Sr₄CaCdPNBi₂ (P4mm, tetragonal) was studied in LDA, where its mean atomic volume equals 28.4 A^3/atom.
The point defect V_Hf (q = 0) (next to 2 S and 4 Se) in a sheet of HfSSe (36-atom cell, from the pure elements) was studied in LDA (remark: doubtful: it includes the strain energy of another functional's geometry), where its E_f equals 6.90 eV.
Within HSE, Al substituting for Pt (11-fold site) in Pt2Si (P31m) (1 in 18) is found to have a DOS near E_F (about ±0.4 eV) of 0.147 states/eV per atom.
A (001) film of RuNiSi (about 10 Å thick (on the ordered crystal's own axes)) was studied in LDA, where its work function Φ equals 5.02 eV.
The (1 0 0) surface of BaSrRu₂O₆ (barium strontium ruthenium oxide) (I-42m, tetragonal) (5.6 Å film) was studied in HSE, where its ionisation energy equals 4.60 eV.
The point defect V_Ag (q = 0) in intermetallic Mg₅Ag₂Zn (Pbam, orthorhombic) (32-atom cell) was studied in HSE, where its DOS near E_F (about ±0.4 eV) equals 0.257 states/eV per atom.
Within GGA-PBEsol, intermetallic Nb₅W₄Mo (1 0 1) (P4/mmm, tetragonal) (9.4 Å film) is found to have a work function Φ of 3.99 eV.
RaPdO3 (P63mc) was studied in HISS, where its calculated largest E_g near the Fermi energy equals 3.960 eV and its calculated E_gap (HOMO-LUMO) equals 3.960 eV.
Within r2SCAN+D3(BJ), the point defect V_H (q = 0) in NaCaIrH₆ (sodium calcium iridium hydride) (F-43m, cubic) (72-atom cell) is found to have a total magnetization of the cell of 1 μB and a max. atomic spin moment m_s of 0.125 μB.
A (001) film of Co2Pt (about 11 Å thick, with Ni for the outermost Co) was studied in GGA-PBEsol, where its work function Φ equals 5.26 eV.
Within HSE, CsMgTlTe₂ (cesium magnesium thallium telluride) (C2/m, monoclinic) is found to have a calculated VBM–CBM gap of 2.09 eV.
Experimentally, WS2 (P63/mmc) has a band gap of 1.3 eV (2H, indirect). Within LDA, tungstenite (WS₂) (P6₃/mmc, hexagonal) is found to have a calculated largest E_g near the Fermi energy of 0.953 eV and a calculated E_gap (HOMO-LUMO) of 0.953 eV.
intermetallic La₃CoSn (Pm-3m, cubic) was studied in MS-PBEl, where its DOS near E_F (about ±0.4 eV) equals 0.653 states/eV per atom.
The point defect Al_In (q = 0) (site 1 of 2) in In₃AlAs₄ (indium aluminum arsenide) (R-3m, rhombohedral) (32-atom cell, from the pure elements) was studied in GGA-PBEsol, where its E_f equals -0.17 eV.
Within HSE, CaNi₄O₈ (calcium nickel oxide) (R-3m, rhombohedral) is found to have a DOS near E_F (about ±0.4 eV) of 0.001 states/eV per atom and a max. atomic spin moment m_s of 1.732 μB.
Within MS-PBEl, the (0 1 0) surface of MgCdHgS₃ (magnesium cadmium mercury sulfide) (Imm2, orthorhombic) (8.2 Å film) (remark: doubtful: it includes the strain energy of another functional's geometry) is found to have an E_surf of 0.31 J m-2.
Within B3PW91, Al₅B₂₀C₂N₂₃ (P1, triclinic) (close pair) (remark: doubtful: it includes the strain energy of another functional's geometry) is found to have a pair interaction energy E_int (negative values indicate attraction) of -2.353 eV.
Within HSE, intermetallic MoPtPd (0 1 0) (Imm2, orthorhombic) (9.8 Å film) is found to have a DOS near E_F (about ±0.2 eV) of 0.569 states/eV per atom.
Within SevenNet-l3i5 (machine-learned potential), Ba₂MgSeO₆ (Fm-3m, cubic) is found to have a ΔH_f of -2.01 eV atom⁻¹.
Within r²SCAN, the point defect Ge_Au in L10 AuCu (P4/mmm, tetragonal) (1 in 16) is found to have an energy of substitution of 0.45 eV.
Within r²SCAN, a neutral F vacancy in CoIrF6 (R-3) (32-atom cell) is found to have a DOS near E_F (about ±0.4 eV) of 0.500 states/eV per atom, an electron spin polarization in an energy window around E_F of -66.86 %, a total magnetization of the cell of 15 μB and a max. atomic spin moment m_s of 2.832 μB.
Within PET-OMAD-S (machine-learned potential), Ta2TiSiC4 (P3m1) is found to have a mean atomic volume of 12.8 A^3/atom.
MgHgZnTe₃ (magnesium mercury zinc telluride) (Cm, monoclinic) was studied in LDA, where its calculated direct band gap equals 0.637 eV.
The point defect In_La (q = 0) in intermetallic LaInAl (Pnma, orthorhombic) (24-atom cell, from the pure elements) was studied in GGA-PBEsol, where its E_f equals 1.90 eV.